Computed values

Compound & System & Theory & Remark & Result \\
\hline
amorphous 2:3:1 indium-gallium-zinc oxide & Ga atom (neighbours O at 1.84, 1.85 and 1.89 Å; H at 1.55 Å; nearest metal Ga at 3.00 Å; 1.55 Å from the defect) at an O vacancy holding two H (charge 0; as two H on metals; the missing O was bonded to 1 In and 2 Ga; nearest metals In at 1.9 Å, Ga at 2.0 Å, Ga at 2.5 Å, Ga at 3.2 Å and Ga at 3.6 Å) & DFT (r2SCAN) & such values missed their lab check; a learned potential made the glass; includes a lasting rearrangement of the glass & nuclear quadrupole coupling constant C_Q of ⁷¹Ga -19.2 MHz; electric field gradient asymmetry parameter 0.26 \\
amorphous 1:2:1 indium-gallium-zinc oxide & Ga atom (bonded to 4 O; 2.84 Å from the defect) at interstitial H (charge -1; as H on metal; nearest metals Ga at 1.6 Å, Ga at 1.8 Å, Ga at 2.8 Å, In at 3.0 Å and Ga at 3.2 Å) & HSE06 on r2SCAN geometries & such values missed their lab check; a learned potential made the glass; usually not the lowest form at this charge & nuclear quadrupole coupling constant C_Q of ⁷¹Ga -18.4 MHz \\
amorphous gallium zinc oxide with an atomic Ga:Zn ratio of 2:1 & Ga atom (neighbours O at 1.81, 1.84 and 1.91 Å; H at 1.54 Å; nearest metal Zn at 3.03 Å; 1.54 Å from the defect) at an O vacancy holding one H (charge +1; as H on metal; the missing O was bonded to 2 Ga and 1 Zn; nearest metals Ga at 2.1 Å, Zn at 2.4 Å, Ga at 2.5 Å, Ga at 2.6 Å and Zn at 3.2 Å) & DFT (r2SCAN) & such values missed their lab check; a learned potential made the glass & nuclear quadrupole coupling constant C_Q of ⁷¹Ga 26.6 MHz; electric field gradient asymmetry parameter 0.46 \\
amorphous indium gallium oxide with an atomic In:Ga ratio of 1:1 & Ga atom (with a share of the trapped electrons; neighbours O at 1.91, 1.92, 2.04 and 2.08 Å; nearest metal Ga at 3.00 Å; 1.52 Å from the defect) at an O vacancy (charge 0; the missing O was bonded to 3 In and 1 Ga; nearest metals Ga at 1.5 Å, In at 2.0 Å, In at 2.4 Å, In at 2.5 Å and Ga at 3.5 Å) & LAK on r2SCAN geometries & such values missed their lab check; a learned potential made the glass & nuclear quadrupole coupling constant C_Q of ⁷¹Ga -17.3 MHz; electric field gradient asymmetry parameter 0.38 \\
amorphous indium gallium oxide with an atomic In:Ga ratio of 1:5 & Ga atom (bonded to 5 O; 3.11 Å from the defect) at interstitial H (charge -1; as H on metal; nearest metals Ga at 1.5 Å, In at 2.2 Å, Ga at 2.7 Å, Ga at 3.1 Å and Ga at 3.2 Å) & DFT (r2SCAN) & such values missed their lab check; a learned potential made the glass; usually not the lowest form at this charge & nuclear quadrupole coupling constant C_Q of ⁷¹Ga 7.9 MHz; electric field gradient asymmetry parameter 0.56 \\
amorphous gallium zinc oxide with an atomic Ga:Zn ratio of 5:1 & Ga atom (with a share of the trapped electrons; neighbours O at 1.86, 1.88 and 1.90 Å; nearest metal Ga at 2.43 Å; 1.55 Å from the defect) at an O vacancy holding one H (charge -1; as H on metal; the missing O was bonded to 3 Ga; nearest metals Ga at 1.5 Å, Ga at 1.5 Å, Ga at 1.8 Å, Ga at 3.3 Å and Ga at 3.5 Å) & HSE06 on r2SCAN geometries & such values missed their lab check; a learned potential made the glass; metals trap two of the electrons & nuclear quadrupole coupling constant C_Q of ⁷¹Ga 18.2 MHz; electric field gradient asymmetry parameter 0.42 \\
amorphous gallium zinc oxide with an atomic Ga:Zn ratio of 1:2 & Ga atom (bonded to 4 O; 3.90 Å from the defect) at an O vacancy holding one H (charge -1; as H on metal; the missing O was bonded to 1 Ga and 2 Zn; nearest metals Zn at 1.3 Å, Zn at 2.0 Å, Ga at 2.7 Å, Ga at 3.2 Å and Ga at 3.4 Å) & HSE06 on r2SCAN geometries & such values missed their lab check; a learned potential made the glass; metals trap two of the electrons, and in HSE06 such forms are almost never as stable as charge +1 & nuclear quadrupole coupling constant C_Q of ⁷¹Ga 10.7 MHz \\
amorphous 1:4:1 indium-gallium-zinc oxide & Ga atom (bonded to 5 O; 3.88 Å from the defect) at an O vacancy holding one H (charge +1; as H on metal; the missing O was bonded to 1 In, 1 Ga and 2 Zn; nearest metals Zn at 1.9 Å, Zn at 1.9 Å, In at 2.2 Å, Ga at 2.5 Å and Ga at 3.6 Å) & DFT (r2SCAN) & such values missed their lab check; a learned potential made the glass; the sign means little, as η is near 1 & nuclear quadrupole coupling constant C_Q of ⁷¹Ga 13.4 MHz; electric field gradient asymmetry parameter 0.97 \\
amorphous Ga-Zn oxide (Ga:Zn = 1:1) & Ga atom (bonded to 4 O; 2.46 Å from the defect) at interstitial H (charge -1; as a hydroxyl; nearest metals Zn at 2.2 Å, Ga at 2.5 Å, Zn at 2.5 Å, Zn at 2.7 Å and Ga at 3.0 Å) & DFT (r2SCAN) & such values missed their lab check; a learned potential made the glass; metals trap two of the electrons & nuclear quadrupole coupling constant C_Q of ⁷¹Ga 14.7 MHz; electric field gradient asymmetry parameter 0.51 \\
amorphous indium gallium oxide with an atomic In:Ga ratio of 1:2 & Ga atom (bonded to 4 O; 3.85 Å from the defect) at an O vacancy (charge +2; the missing O was bonded to 3 In and 1 Ga; nearest metals Ga at 2.3 Å, In at 2.3 Å, In at 2.4 Å, In at 2.7 Å and Ga at 2.9 Å) & LAK on r2SCAN geometries & such values missed their lab check; a learned potential made the glass & nuclear quadrupole coupling constant C_Q of ⁷¹Ga -26.5 MHz \\
amorphous InGaZnO4 (cooled at 3 K/ps) & Ga atom (bonded to 4 O; 3.83 Å from the defect) at an O vacancy with one H 3.4 Å away (charge -1; as H on metal; the missing O was bonded to 2 Ga and 2 Zn; the metals nearest to the vacant site are Zn at 1.3 Å, Zn at 1.6 Å, Ga at 2.3 Å, In at 2.8 Å and Ga at 3.2 Å) & LAK on r2SCAN geometries & such values missed their lab check; a learned potential made the glass; it may ionize in a larger cell; metals trap two of the electrons, and in HSE06 such forms are almost never as stable as charge +1; the sign means little, as η is near 1 & nuclear quadrupole coupling constant C_Q of ⁷¹Ga 18.0 MHz \\
amorphous 3:2:1 indium-gallium-zinc oxide & Ga atom (bonded to 4 O; 3.55 Å from the defect) at an O vacancy holding one H (charge -1; as H on metal; the missing O was bonded to 1 In and 2 Ga; nearest metals Ga at 1.8 Å, In at 2.4 Å, Ga at 2.8 Å, In at 3.4 Å and Ga at 3.5 Å) & DFT (r2SCAN) & such values missed their lab check; a learned potential made the glass; it may ionize in a larger cell; metals trap two of the electrons, and in HSE06 such forms are almost never as stable as charge +1 & nuclear quadrupole coupling constant C_Q of ⁷¹Ga 17.7 MHz; electric field gradient asymmetry parameter 0.48 \\
amorphous 10:1:1 indium-gallium-zinc oxide & Ga atom (with a share of the trapped electrons; neighbours O at 1.89, 1.89 and 1.94 Å; nearest metal In at 2.81 Å; 1.58 Å from the defect) at an O vacancy with one H 2.5 Å away (charge -1; as H on metal; the missing O was bonded to 3 In and 1 Ga; the metals nearest to the vacant site are Ga at 1.6 Å, In at 2.1 Å, In at 2.2 Å, In at 2.4 Å and In at 3.6 Å) & HSE06 on r2SCAN geometries & such values missed their lab check; a learned potential made the glass; the structure isn't a minimum in HSE06; metals trap two of the electrons, and in HSE06 such forms are almost never as stable as charge +1; the sign means little, as η is near 1 & nuclear quadrupole coupling constant C_Q of ⁷¹Ga -17.1 MHz; electric field gradient asymmetry parameter 0.92 \\
non-crystalline Ga₂O₃ & Ga atom (neighbours O at 1.85, 1.88 and 1.88 Å; H at 1.66 Å; nearest metal Ga at 2.97 Å; 1.66 Å from the defect) at an O vacancy holding two H (charge 0; as two H on metals; the missing O was bonded to 3 Ga; nearest metals Ga at 1.8 Å, Ga at 1.9 Å, Ga at 2.0 Å, Ga at 2.8 Å and Ga at 3.2 Å) & DFT (r2SCAN) & such values missed their lab check; a learned potential made the glass & nuclear quadrupole coupling constant C_Q of ⁷¹Ga -13.8 MHz; electric field gradient asymmetry parameter 0.61 \\
amorphous indium gallium oxide with an atomic In:Ga ratio of 3:1 & Ga atom (bonded to 5 O; 2.60 Å from the defect) at interstitial H (charge -1; as H on metal; nearest metals In at 1.8 Å, In at 2.3 Å, Ga at 2.4 Å, Ga at 2.6 Å and Ga at 2.9 Å) & DFT (r2SCAN) & such values missed their lab check; a learned potential made the glass; it may ionize in a larger cell; usually not the lowest form at this charge; the sign means little, as η is near 1 & nuclear quadrupole coupling constant C_Q of ⁷¹Ga -21.1 MHz; electric field gradient asymmetry parameter 0.93 \\
amorphous gallium zinc oxide with an atomic Ga:Zn ratio of 1:5 & Ga atom (bonded to 4 O; 3.20 Å from the defect) at an O vacancy holding two H (charge +2; as one H on metal and a hydroxyl; the missing O was bonded to 1 Ga and 3 Zn; nearest metals Ga at 1.8 Å, Zn at 1.9 Å, Zn at 2.5 Å, Ga at 3.2 Å and Zn at 3.2 Å) & HSE06 on r2SCAN geometries & such values missed their lab check; a learned potential made the glass & nuclear quadrupole coupling constant C_Q of ⁷¹Ga 26.9 MHz \\
amorphous 5:1:3 indium-gallium-zinc oxide & Ga atom (bonded to 5 O at 1.82 to 2.25 Å), sample 6, generated by quenching, no defect introduced & r2SCAN with semicore states & such values missed their lab check; a learned potential made the glass; the sign means little, as η is near 1 & nuclear quadrupole coupling constant C_Q of ⁷¹Ga -20.4 MHz \\
amorphous In-Ga oxide (In:Ga = 2:1) & Ga atom (neighbours O at 1.84, 1.88 and 1.92 Å; H at 1.53 Å; nearest metal In at 3.15 Å; 1.53 Å from the defect) at an O vacancy holding two H (charge 0; as two H on metals; the missing O was bonded to 1 In and 2 Ga; nearest metals Ga at 2.0 Å, Ga at 2.1 Å, In at 2.4 Å, In at 2.9 Å and Ga at 3.6 Å) & HSE06 on r2SCAN geometries & such values missed their lab check; a learned potential made the glass & nuclear quadrupole coupling constant C_Q of ⁷¹Ga -28.5 MHz; electric field gradient asymmetry parameter 0.57 \\